We ran PBEsol on r2SCAN geometries on Fe on N's site in Ti2N (P42/mnm) (remark: not checked against measurements) and found that its dissolution energy of Fe with bulk Fe and N$_{2}$ as reference states is 6.39 eV. We ran RPBE//rev-vdW-DF2 on CN adsorbed on Rh(100) (remark: the same calculation in rev-vdW-DF2 missed its lab check) and found that its formation energy taking CH$_{4}$(g), NH$_{3}$(g) and H$_{2}$(g) as reference states is 2.12 eV.